## orthorhombic BiCrO3
r²SCAN+U with spin-orbit coupling results
magnetic canting angle θ: 1.33 deg
weak ferromagnetic component of the moment per magnetic ion: 0.058 μB

## perovskite InCrO3
r²SCAN+U with spin-orbit coupling results
magnetic canting angle θ: 1.07 deg
weak ferromagnetic component of the moment per magnetic ion: 0.055 μB

## MoF3 (space group R-3c, No. 167)
r²SCAN+U with spin-orbit coupling results
magnetic canting angle θ: 6.49 deg
weak ferromagnetic component of the moment per magnetic ion: 0.325 μB

## FeIrO3 (space group R3c, No. 161)
r²SCAN with spin-orbit coupling results
magnetic canting angle θ: 0.04 deg
weak ferromagnetic component of the moment per magnetic ion: 0.026 μB

## double perovskite Sr2YOsO6
r²SCAN with spin-orbit coupling results
magnetic canting angle θ: 1.39 deg
weak ferromagnetic component of the moment per magnetic ion: 0.064 μB